First-principles data

Calculations on tricarbonyl(cycloheptatriene)molybdenum adsorbed on a full inhibitor layer of pyridine (bound by pyridine → C5H4N* + ½ H2; 4.5 per nm²), less one molecule per cell, on bare TiN(100) (1.78 nm² cell) with transition-state theory on r2SCAN+rVV10 (remark: not checked against measurements; its electronic state is in doubt; with estimated vibrations) yield a common logarithm of k_des in s⁻¹ for the molecularly adsorbed species leaving intact at 150 °C of 11.9.
Calculations on (tert-butylimido)tris(dimethylamido)tantalum adsorbed on a full inhibitor layer of butanethiol (bound by BuSH → C4H9S* + ½ H2; 5.9 per nm²) on bare Mo(110) (1.54 nm² cell) with transition-state theory on optB88-vdW//r2SCAN+rVV10 (remark: not checked against measurements; with estimated vibrations) yield a common logarithm of k_des in s⁻¹ for the molecularly adsorbed species leaving intact at 150 °C of 11.0 and a common logarithm of k_des in s⁻¹ for the molecularly adsorbed species leaving intact at 250 °C of 12.7.
With transition-state theory on rev-vdW-DF2//r2SCAN+rVV10, we obtain for tricarbonyl(trimethylenemethane)ruthenium adsorbed on a full inhibitor layer of aniline (bound by aniline → aniline*; 3.3 per nm²) on amorphous HfO2 with 6.7 F per nm² (1.19 nm² cell) (remark: not checked against measurements; one patch of a glass that a learned potential made; the slab has a lower form; with estimated vibrations) a common logarithm of k_des in s⁻¹ for the molecularly adsorbed species leaving intact at 150 °C of 12.7.
With transition-state theory on optB88-vdW//r2SCAN+rVV10, we obtain for TiBr4 adsorbed on a full inhibitor layer of aniline (bound by aniline → C6H6N* + ½ H2; 5.4 per nm²), less one molecule per cell, on clean Cu(111) (1.48 nm² of surface per supercell) (remark: not checked against measurements; with estimated vibrations) a common logarithm of k_des in s⁻¹ for the molecularly adsorbed species leaving intact at 250 °C of 12.5.
With transition-state theory on optB88-vdW//r2SCAN+rVV10, we obtain for HfCl4 adsorbed on a full inhibitor layer of CF3C2H4SH (bound by CF3C2H4SH → C3H4SF3* + ½ H2; 6.1 per nm²) on bare W(110) (1.48 nm² cell) (remark: not checked against measurements; with estimated vibrations) a common logarithm of k_des in s⁻¹ for the molecularly adsorbed species leaving intact at 150 °C of 12.6.
Calculations on (cyclopentadienyl)tris(dimethylamido)hafnium adsorbed on a full inhibitor layer of octylphosphonic acid (bound by OctPO3H2 → PC8H18O3* + ½ H2; 5.7 per nm²), less one molecule per cell, on clean Ru(0001) (1.57 nm² of surface per supercell) with transition-state theory on rev-vdW-DF2//r2SCAN+rVV10 (remark: not checked against measurements; the reference layer relaxed to a lower form; with estimated vibrations) yield a common logarithm of k_des in s⁻¹ for the molecularly adsorbed species leaving intact at 150 °C of 12.6.
With transition-state theory on rev-vdW-DF2//r2SCAN+rVV10, we obtain for H2 adsorbed on amorphous Si3N4 with 4.3 NH2 and 4.3 NH per nm², carrying the product of N-H* + MoO2(acac)2 → N-MoO2(acac)* + Hacac (2.33 nm² of surface per supercell) (remark: not checked against measurements; one patch of a glass that a learned potential made; the precursor's own reaction is doubtful; the reference surface relaxed to a lower form; the slab has a lower form) a common logarithm of k_des in s⁻¹ for the molecularly adsorbed species leaving intact at 150 °C of 12.7, a common logarithm of k_des in s⁻¹ for the molecularly adsorbed species leaving intact at 250 °C of 12.7, a common logarithm of k_des in s⁻¹ for the molecularly adsorbed species leaving intact at 350 °C of 12.6 and a common logarithm of k_des in s⁻¹ for the molecularly adsorbed species leaving intact at 450 °C of 12.6.
With transition-state theory on r2SCAN+rVV10, we obtain for tricarbonyl(trimethylenemethane)ruthenium adsorbed on a full inhibitor layer of octylphosphonic acid (bound by OctPO3H2 + OH* → PC8H18O3* + H2O; 4.1 per nm²), less one molecule per cell, on a-SiO2 slab with 4.1 surface OH per nm² (1.45 nm² of surface per supercell) (remark: not checked against measurements; one patch of a glass that a learned potential made; the reference layer relaxed to a lower form; the slab has a lower form; with estimated vibrations) a common logarithm of k_des in s⁻¹ for the molecularly adsorbed species leaving intact at 150 °C of 12.2.
Calculations on tetrakis(dimethylamido)hafnium adsorbed on Si0.5Ge0.5(100):OH,H with OH on Si and H on Ge in each dimer, alternating sides along the row (1.22 nm² of surface per supercell) with transition-state theory on optB88-vdW//r2SCAN+rVV10 (remark: not checked against measurements; one random arrangement of the alloy) yield a common logarithm of k_des in s⁻¹ for the molecularly adsorbed species leaving intact at 150 °C of 11.1.
Calculations on H2 adsorbed on a full inhibitor layer of acetylacetone (enol) (bound by Hacac → C5H7O2* + ½ H2; 2.4 per nm²) on bare Pt(111) (1.67 nm² cell) with transition-state theory on rev-vdW-DF2//r2SCAN+rVV10 (remark: r2SCAN+rVV10 missed its lab check on layers' densities and losses) yield a common logarithm of k_des in s⁻¹ for the molecularly adsorbed species leaving intact at 150 °C of 12.2, a common logarithm of k_des in s⁻¹ for the molecularly adsorbed species leaving intact at 250 °C of 12.2, a common logarithm of k_des in s⁻¹ for the molecularly adsorbed species leaving intact at 350 °C of 12.2 and a common logarithm of k_des in s⁻¹ for the molecularly adsorbed species leaving intact at 450 °C of 12.1.
Calculations on tetrakis(dimethylamido)hafnium adsorbed on a full inhibitor layer of aniline (bound by aniline + OH* → C6H6N* + H2O; 4.9 per nm²), less one molecule per cell, on OH-terminated wurtzite ZnO(0001) with a bridging hydroxyl density of 5.6 nm⁻² (1.44 nm² of surface per supercell) with transition-state theory on r2SCAN+rVV10 (remark: not checked against measurements; the polar slab has an unscreened field; with estimated vibrations) yield a common logarithm of k_des in s⁻¹ for the molecularly adsorbed species leaving intact at 150 °C of 12.1.
With transition-state theory on optB88-vdW//r2SCAN+rVV10, we obtain for tetrakis(dimethylamido)hafnium adsorbed on a full inhibitor layer of butanethiol (bound by BuSH → C4H9S* + ½ H2; 6.5 per nm²) on bare NiAl(110) surface (0.92 nm² of surface per supercell) (remark: not checked against measurements; crowded by its periodic images; with estimated vibrations) a common logarithm of k_des in s⁻¹ for the molecularly adsorbed species leaving intact at 150 °C of 10.1, a common logarithm of k_des in s⁻¹ for the molecularly adsorbed species leaving intact at 250 °C of 11.8 and a common logarithm of k_des in s⁻¹ for the molecularly adsorbed species leaving intact at 350 °C of 13.0.